{"compound": "Pt₇Ni intermetallic", "space_group": "Fm3̄m", "system": "-3% uniaxial strain along [111]", "method": "LDA", "calculated bandgap [eV]": 0.00}
{"compound": "ZrSi5C6", "space_group": "P-4m2", "method": "HSE06", "calculated bandgap [eV]": 1.39}
{"compound": "β-cobalt tetraborate", "system": "spins ferromagnetic", "method": "r2SCANh", "calculated bandgap [eV]": 3.86}
{"compound": "InSeCl₇", "space_group": "P1", "system": "at 1 GPa", "method": "r2SCAN0", "calculated bandgap [eV]": 5.18}
{"compound": "ordered Zn₀.₇₅Hg₀.₂₅S₀.₇₅Te₀.₁₂₅Se₀.₁₂₅", "space_group": "Imm2", "system": "+0.8% biaxial strain in the (001) plane", "method": "HSE06", "calculated bandgap [eV]": 1.64}
{"compound": "Pt₄Co₂PdNi intermetallic", "space_group": "Amm2", "method": "BLYP", "calculated bandgap [eV]": 0.00}
{"compound": "holmium potassium selenide (HoKSe₂)", "space_group": "R3̄m", "system": "on the lattice of HoTlSe2", "method": "PBEsol", "remark": "doubtful: the gap is so narrow that the bands may be crossed or inverted", "calculated bandgap [eV]": 0.11}
{"compound": "zirconium sulfide (Zr₂S)", "space_group": "P6₃/mmc", "system": "at 10 GPa", "method": "WC", "calculated bandgap [eV]": 0.00}
{"compound": "Ni2In-type MnFeGe", "space_group": "P63/mmc", "system": "+1% uniaxial strain along [1-100]", "method": "PBEsol", "calculated bandgap [eV]": 0.00}
{"compound": "molybdenum iridium oxide (Mo₂IrO₆)", "space_group": "P3̄m1", "system": "at 7.5 GPa", "method": "HSE06", "remark": "not the ground state", "calculated bandgap [eV]": 0.00}
{"compound": "Pt2NiAl3", "space_group": "I-42d", "method": "LDA", "calculated bandgap [eV]": 0.00}
{"compound": "SbSO", "space_group": "I4/mmm", "system": "on the lattice of SbSeO", "method": "LAK", "calculated bandgap [eV]": 0.60}